Relaxed structures from a DFT study of S on C's site at the C core of the Lomer edge dislocation in SiC (F-43m)

They can include metastable forms and reference structures, such as a clean host or a free molecule. Learned potentials proposed many of the starting structures, and made any amorphous part.

The defect in the dipole's cell (C279SSi280), relaxed in r2SCAN:
560
Lattice="15.3561 -15.482 -1.5404 15.3562 15.482 1.5401 0 0 12.3218" pbc="T T T"
Si 15.316 -13.813 0
C 16.97 -12.719 0.001
C 13.917 -12.647 0.001
Si 15.748 -9.394 0.001
Si 18.828 -9.44 0.001
Si 12.738 -9.317 0.001
Si 9.729 -9.207 0
C 20.432 -8.353 0
C 14.276 -8.263 0.001
C 17.314 -8.303 0.001
C 8.185 -8.195 0
C 11.269 -8.206 0
Si 6.65 -5.159 0
Si 9.727 -5.161 0
Si 12.737 -5.072 0
Si 15.734 -4.989 0
Si 18.822 -4.949 0
Si 21.965 -4.881 -0.001
Si 25.117 -4.879 -0.001
C 8.187 -4.176 0
C 5.179 -4.054 0.001
C 11.197 -4.06 0
C 14.166 -3.908 0
C 17.217 -3.862 0
C 20.342 -3.793 0
C 26.745 -3.789 -0.001
C 23.544 -3.694 -0.001
Si 7.043 -1.034 0
Si 9.341 -1.042 0
Si 4.189 -0.657 -0.004
Si 12.202 -0.681 0
Si 1.131 -0.561 -0.004
Si 15.253 -0.589 0
Si 18.357 -0.522 0
Si 28.732 -0.498 -0.005
Si 21.551 -0.37 0
Si 25.539 -0.363 -0.001
C 15.066 -14.899 1.541
Si 14.075 -11.559 1.541
Si 17.124 -11.627 1.541
C 18.76 -10.559 1.541
C 15.664 -10.486 1.541
C 12.677 -10.371 1.541
Si 8.188 -7.183 1.54
Si 11.273 -7.186 1.54
Si 14.288 -7.195 1.541
Si 17.326 -7.192 1.541
Si 20.435 -7.204 1.54
Si 23.541 -7.212 1.539
C 6.639 -6.175 1.541
C 9.733 -6.176 1.541
C 12.778 -6.118 1.541
C 15.789 -6.082 1.541
C 18.868 -6.075 1.54
C 21.988 -6.037 1.54
Si 8.19 -3.173 1.54
Si 5.256 -3.008 1.538
Si 11.127 -3.018 1.54
Si 14.044 -2.823 1.541
Si 17.099 -2.76 1.541
Si 20.257 -2.669 1.54
Si 26.825 -2.665 1.536
Si 23.542 -2.539 1.539
C 9.606 -2.051 1.54
C 6.776 -2.044 1.54
C 12.448 -1.761 1.54
C 3.942 -1.741 1.536
C 15.468 -1.674 1.54
C 18.563 -1.616 1.541
C 28.523 -1.595 1.535
C 21.773 -1.483 1.54
C 25.317 -1.478 1.539
Si 6.24 1.442 1.54
Si 10.139 1.431 1.539
Si 3.05 1.606 1.54
Si 13.326 1.594 1.538
Si 16.417 1.656 1.54
Si 19.439 1.751 1.539
Si 27.65 1.763 1.54
Si 22.258 2.079 1.539
Si 24.835 2.085 1.54
C 8.18 2.406 1.54
C 11.592 2.648 1.536
C 4.781 2.658 1.541
C 14.763 2.751 1.538
C 17.816 2.823 1.538
C 20.703 3.04 1.538
C 26.387 3.052 1.54
C 23.544 3.32 1.54
Si 6.62 5.946 1.54
Si 9.747 5.942 1.54
Si 12.894 6.035 1.535
Si 15.979 6.081 1.54
Si 18.995 6.155 1.536
Si 22.003 6.271 1.54
C 8.186 7.108 1.54
C 11.295 7.124 1.538
C 14.413 7.173 1.538
C 17.454 7.212 1.539
C 20.459 7.272 1.54
Si 19 10.417 1.535
Si 12.903 10.541 1.533
Si 15.999 10.511 1.51
C 14.511 11.629 1.534
C 17.571 11.585 1.536
C 15.943 9.396 3.049
Si 15.315 -13.814 3.081
C 16.97 -12.72 3.081
C 13.917 -12.647 3.081
Si 15.748 -9.394 3.081
Si 18.827 -9.44 3.081
Si 12.739 -9.317 3.081
Si 9.731 -9.208 3.08
C 20.43 -8.353 3.08
C 14.277 -8.263 3.081
C 17.313 -8.303 3.081
C 8.188 -8.195 3.081
C 11.27 -8.206 3.081
Si 6.654 -5.158 3.078
Si 9.728 -5.161 3.08
Si 12.737 -5.072 3.081
Si 15.734 -4.989 3.081
Si 18.821 -4.949 3.081
Si 21.963 -4.881 3.08
Si 25.111 -4.879 3.076
C 8.189 -4.175 3.081
C 5.181 -4.054 3.081
C 11.198 -4.059 3.081
C 14.166 -3.908 3.081
C 17.217 -3.862 3.081
C 20.341 -3.793 3.08
C 26.744 -3.791 3.079
C 23.543 -3.694 3.08
Si 7.042 -1.034 3.081
Si 9.341 -1.042 3.08
Si 4.186 -0.66 3.08
Si 12.201 -0.681 3.08
Si 1.131 -0.563 3.077
Si 15.253 -0.588 3.08
Si 18.356 -0.522 3.081
Si 28.735 -0.502 3.08
Si 21.552 -0.37 3.08
Si 25.539 -0.364 3.08
C 5.9 0.381 3.081
C 10.479 0.374 3.08
C 2.8 0.522 3.081
C 13.578 0.512 3.079
C 16.666 0.572 3.08
C 19.763 0.668 3.08
C 27.326 0.678 3.081
C 22.727 1.065 3.08
C 24.365 1.068 3.08
Si 8.182 3.574 3.079
Si 11.457 3.747 3.075
Si 4.907 3.764 3.081
Si 14.604 3.835 3.077
Si 17.655 3.902 3.078
Si 20.615 4.086 3.077
Si 26.479 4.102 3.08
Si 23.546 4.284 3.08
C 6.594 4.783 3.08
C 9.773 4.775 3.078
C 12.962 4.905 3.071
C 16.064 4.985 3.078
C 19.057 5.092 3.072
C 22.013 5.265 3.079
C 25.073 5.27 3.08
Si 11.282 8.269 3.075
Si 14.388 8.282 3.067
Si 17.451 8.281 3.067
Si 20.464 8.292 3.078
C 9.74 9.444 3.079
C 12.86 9.406 3.078
C 18.953 9.364 3.079
Si 17.709 12.698 3.054
Si 14.627 12.757 3.054
C 16.271 13.829 3.076
Si 16.015 10.681 4.367
C 15.066 -14.899 4.621
Si 14.075 -11.559 4.621
Si 17.124 -11.627 4.621
C 18.76 -10.559 4.621
C 15.664 -10.486 4.621
C 12.677 -10.371 4.621
Si 8.196 -7.184 4.621
Si 11.275 -7.186 4.621
Si 14.289 -7.195 4.621
Si 17.326 -7.192 4.621
Si 20.432 -7.204 4.621
Si 23.528 -7.213 4.62
C 6.651 -6.172 4.621
C 9.737 -6.175 4.621
C 12.779 -6.118 4.621
C 15.788 -6.082 4.621
C 18.866 -6.075 4.621
C 21.983 -6.037 4.62
Si 8.189 -3.172 4.621
Si 5.252 -3.01 4.622
Si 11.127 -3.017 4.621
Si 14.044 -2.823 4.621
Si 17.099 -2.76 4.621
Si 20.257 -2.669 4.621
Si 26.832 -2.668 4.62
Si 23.541 -2.539 4.62
C 6.773 -2.046 4.621
C 9.606 -2.05 4.621
C 12.448 -1.761 4.621
C 3.935 -1.748 4.622
C 15.467 -1.673 4.621
C 18.563 -1.615 4.621
C 28.53 -1.605 4.621
C 21.774 -1.483 4.62
C 25.32 -1.48 4.62
Si 6.238 1.441 4.621
Si 10.138 1.431 4.62
Si 3.05 1.605 4.622
Si 13.325 1.594 4.62
Si 16.417 1.656 4.62
Si 19.439 1.751 4.621
Si 27.651 1.762 4.621
Si 22.258 2.079 4.62
Si 24.835 2.085 4.62
C 8.179 2.406 4.62
C 11.591 2.649 4.618
C 4.78 2.658 4.622
C 14.762 2.751 4.619
C 17.816 2.823 4.62
C 20.703 3.041 4.62
C 26.387 3.051 4.621
C 23.544 3.32 4.621
Si 6.617 5.945 4.621
Si 9.737 5.938 4.617
Si 12.867 6.006 4.606
Si 15.977 6.061 4.617
Si 19.018 6.129 4.607
Si 22.009 6.268 4.619
C 8.18 7.107 4.62
C 11.283 7.119 4.615
C 14.396 7.145 4.596
C 17.464 7.188 4.6
C 20.464 7.27 4.619
Si 19.009 10.416 4.609
Si 12.893 10.537 4.61
C 17.594 11.609 4.604
C 14.494 11.65 4.609
Si 15.316 -13.813 6.162
C 16.97 -12.719 6.162
C 13.917 -12.647 6.161
Si 15.748 -9.394 6.161
Si 18.827 -9.44 6.162
Si 12.738 -9.317 6.161
Si 9.731 -9.208 6.161
C 20.43 -8.353 6.161
C 14.276 -8.263 6.161
C 17.314 -8.303 6.161
C 8.188 -8.195 6.161
C 11.27 -8.206 6.161
Si 6.655 -5.158 6.165
Si 9.728 -5.161 6.162
Si 12.737 -5.072 6.161
Si 15.734 -4.989 6.161
Si 18.822 -4.949 6.161
Si 21.963 -4.881 6.161
Si 25.112 -4.879 6.163
C 8.189 -4.175 6.162
C 5.181 -4.054 6.163
C 11.198 -4.059 6.161
C 14.166 -3.908 6.161
C 17.217 -3.862 6.161
C 20.341 -3.793 6.161
C 26.744 -3.791 6.161
C 23.543 -3.694 6.16
Si 7.042 -1.034 6.161
Si 9.341 -1.041 6.161
Si 4.186 -0.66 6.163
Si 12.201 -0.681 6.161
Si 1.131 -0.563 6.166
Si 15.253 -0.588 6.161
Si 18.356 -0.522 6.161
Si 28.734 -0.502 6.161
Si 21.551 -0.37 6.161
Si 25.539 -0.364 6.16
C 5.9 0.381 6.162
C 10.478 0.374 6.161
C 2.8 0.522 6.163
C 13.578 0.512 6.16
C 16.666 0.573 6.161
C 19.763 0.669 6.161
C 27.326 0.678 6.161
C 22.727 1.065 6.161
C 24.365 1.068 6.16
Si 8.181 3.574 6.16
Si 11.457 3.746 6.16
Si 4.907 3.764 6.162
Si 14.6 3.833 6.16
Si 17.658 3.9 6.161
Si 20.615 4.085 6.161
Si 26.48 4.102 6.161
Si 23.546 4.284 6.161
C 6.593 4.782 6.161
C 9.772 4.777 6.16
C 12.962 4.908 6.16
C 16.063 4.984 6.161
C 19.056 5.096 6.161
C 22.013 5.266 6.161
C 25.073 5.27 6.161
Si 14.127 8.086 6.159
Si 17.661 8.114 6.162
Si 11.245 8.258 6.16
Si 20.493 8.287 6.162
C 9.725 9.445 6.159
C 12.821 9.404 6.16
S 15.92 9.404 6.162
C 18.976 9.369 6.162
Si 14.637 12.745 6.161
Si 17.7 12.689 6.162
C 16.27 13.822 6.162
C 15.066 -14.896 7.704
Si 14.074 -11.558 7.701
Si 17.124 -11.626 7.702
C 18.76 -10.558 7.702
C 15.664 -10.486 7.702
C 12.677 -10.371 7.701
Si 8.188 -7.184 7.702
Si 11.273 -7.186 7.702
Si 14.288 -7.195 7.702
Si 17.326 -7.192 7.702
Si 20.435 -7.204 7.701
Si 23.541 -7.212 7.701
C 6.639 -6.175 7.702
C 9.733 -6.176 7.701
C 12.778 -6.118 7.701
C 15.789 -6.082 7.702
C 18.868 -6.076 7.701
C 21.989 -6.037 7.701
Si 8.19 -3.172 7.702
Si 5.256 -3.008 7.705
Si 11.127 -3.017 7.702
Si 14.044 -2.823 7.702
Si 17.099 -2.76 7.702
Si 20.257 -2.669 7.701
Si 26.825 -2.665 7.703
Si 23.542 -2.539 7.701
C 6.776 -2.044 7.702
C 9.606 -2.05 7.701
C 12.448 -1.761 7.702
C 3.943 -1.74 7.709
C 15.468 -1.673 7.701
C 18.562 -1.615 7.702
C 28.523 -1.594 7.706
C 21.773 -1.483 7.701
C 25.317 -1.478 7.701
Si 6.239 1.442 7.702
Si 10.138 1.431 7.702
Si 3.05 1.606 7.703
Si 13.325 1.594 7.701
Si 16.417 1.656 7.703
Si 19.439 1.751 7.702
Si 27.65 1.763 7.701
Si 22.258 2.079 7.702
Si 24.835 2.085 7.701
C 8.18 2.406 7.702
C 11.591 2.649 7.702
C 4.78 2.658 7.702
C 14.763 2.751 7.702
C 17.816 2.823 7.702
C 20.703 3.041 7.703
C 26.387 3.052 7.701
C 23.544 3.32 7.701
Si 6.617 5.945 7.701
Si 9.737 5.938 7.704
Si 12.867 6.006 7.714
Si 15.978 6.061 7.705
Si 19.018 6.129 7.716
Si 22.009 6.268 7.704
C 8.181 7.108 7.7
C 11.283 7.12 7.705
C 14.396 7.145 7.724
C 17.464 7.188 7.723
C 20.464 7.27 7.704
Si 19.01 10.416 7.715
Si 12.892 10.537 7.71
C 17.595 11.609 7.72
C 14.495 11.65 7.714
Si 16.016 10.682 7.956
Si 15.314 -13.81 9.242
C 16.97 -12.718 9.242
C 13.916 -12.644 9.242
Si 15.748 -9.394 9.242
Si 18.829 -9.44 9.242
Si 12.738 -9.317 9.242
Si 9.729 -9.207 9.242
C 20.432 -8.353 9.241
C 14.276 -8.263 9.242
C 17.314 -8.303 9.242
C 8.185 -8.195 9.242
C 11.269 -8.206 9.242
Si 6.65 -5.159 9.243
Si 9.727 -5.161 9.242
Si 12.737 -5.072 9.242
Si 15.734 -4.989 9.242
Si 18.822 -4.949 9.242
Si 21.966 -4.881 9.242
Si 25.117 -4.879 9.24
C 8.187 -4.176 9.242
C 5.179 -4.054 9.242
C 11.197 -4.06 9.241
C 14.166 -3.908 9.242
C 17.217 -3.862 9.242
C 20.342 -3.793 9.241
C 26.745 -3.789 9.241
C 23.544 -3.694 9.241
Si 7.043 -1.033 9.242
Si 9.342 -1.042 9.242
Si 4.189 -0.657 9.248
Si 12.202 -0.681 9.242
Si 1.131 -0.561 9.247
Si 15.253 -0.588 9.242
Si 18.356 -0.522 9.242
Si 28.732 -0.498 9.246
Si 21.551 -0.37 9.242
Si 25.538 -0.363 9.241
C 5.903 0.384 9.244
C 10.479 0.374 9.242
C 2.802 0.525 9.244
C 13.578 0.512 9.241
C 16.667 0.572 9.242
C 19.763 0.668 9.242
C 27.324 0.682 9.243
C 22.727 1.065 9.242
C 24.364 1.069 9.241
Si 8.183 3.574 9.242
Si 11.458 3.747 9.245
Si 4.908 3.765 9.242
Si 14.604 3.835 9.244
Si 17.655 3.902 9.244
Si 20.615 4.086 9.246
Si 26.479 4.103 9.241
Si 23.545 4.284 9.242
C 6.595 4.783 9.241
C 9.773 4.776 9.242
C 12.963 4.905 9.249
C 16.064 4.985 9.243
C 22.013 5.265 9.243
C 25.073 5.271 9.242
Si 11.283 8.269 9.244
Si 20.464 8.292 9.246
C 9.741 9.444 9.241
C 12.86 9.406 9.242
C 18.953 9.364 9.244
C 16.272 13.829 9.247
C 19.057 5.092 9.252
Si 14.388 8.282 9.255
Si 17.451 8.281 9.256
C 15.943 9.397 9.273
Si 17.71 12.699 9.269
Si 14.627 12.757 9.268
C 15.066 -14.896 10.78
Si 14.074 -11.558 10.782
Si 17.124 -11.625 10.783
C 18.761 -10.558 10.782
C 15.664 -10.485 10.782
C 12.676 -10.37 10.782
Si 8.187 -7.183 10.782
Si 11.273 -7.186 10.782
Si 14.288 -7.195 10.782
Si 17.327 -7.191 10.782
Si 20.436 -7.204 10.782
Si 23.542 -7.21 10.781
C 6.638 -6.176 10.782
C 9.733 -6.176 10.782
C 12.777 -6.118 10.782
C 15.789 -6.082 10.782
C 18.869 -6.075 10.782
C 21.989 -6.037 10.781
Si 8.189 -3.173 10.782
Si 5.252 -3.009 10.782
Si 11.127 -3.018 10.782
Si 14.044 -2.823 10.782
Si 17.099 -2.76 10.782
Si 20.258 -2.669 10.782
Si 26.831 -2.664 10.781
Si 23.541 -2.539 10.781
C 9.605 -2.051 10.782
C 6.774 -2.045 10.782
C 12.448 -1.761 10.782
C 3.936 -1.746 10.783
C 15.468 -1.674 10.782
C 18.563 -1.616 10.782
C 28.528 -1.6 10.781
C 21.774 -1.483 10.781
C 25.318 -1.478 10.781
Si 6.242 1.444 10.783
Si 10.139 1.431 10.783
Si 3.052 1.609 10.783
Si 13.327 1.594 10.783
Si 16.417 1.656 10.782
Si 19.439 1.751 10.783
Si 27.649 1.766 10.782
Si 22.257 2.079 10.783
Si 24.835 2.086 10.782
C 8.18 2.407 10.782
C 11.592 2.648 10.783
C 4.782 2.66 10.783
C 14.763 2.751 10.783
C 17.816 2.823 10.783
C 20.703 3.04 10.785
C 26.386 3.053 10.782
C 23.543 3.32 10.782
Si 6.621 5.946 10.782
Si 9.747 5.943 10.781
Si 12.895 6.035 10.785
Si 15.979 6.081 10.781
Si 18.996 6.155 10.787
Si 22.003 6.271 10.783
C 8.186 7.108 10.782
C 11.296 7.124 10.782
C 14.414 7.173 10.782
C 17.454 7.212 10.784
C 20.459 7.272 10.783
Si 19 10.418 10.789
Si 12.904 10.541 10.788
Si 15.999 10.511 10.813
C 14.511 11.629 10.788
C 17.571 11.585 10.788
C 5.903 0.383 12.321
C 10.479 0.373 12.322
C 2.802 0.525 12.321
C 13.578 0.511 12.321
C 16.667 0.571 12.322
C 19.763 0.667 12.322
C 27.324 0.682 12.321
C 22.728 1.064 12.322
C 24.365 1.069 12.321
Si 8.184 3.576 12.322
Si 4.908 3.765 12.323
Si 11.464 3.754 12.321
Si 14.605 3.841 12.321
Si 17.655 3.908 12.322
Si 20.609 4.091 12.322
Si 26.478 4.103 12.322
Si 23.544 4.285 12.322
C 6.596 4.784 12.322
C 9.777 4.779 12.321
C 12.969 4.915 12.321
C 16.064 4.989 12.322
C 19.052 5.101 12.322
C 22.011 5.266 12.322
C 25.072 5.271 12.322
Si 11.292 8.272 12.321
Si 14.394 8.283 12.321
Si 17.446 8.281 12.322
Si 20.458 8.293 12.322
C 9.742 9.445 12.321
C 12.862 9.406 12.321
C 15.941 9.395 12.322
C 18.951 9.364 12.322
Si 14.63 12.737 12.322
Si 17.698 12.677 12.323
C 16.27 13.823 12.323
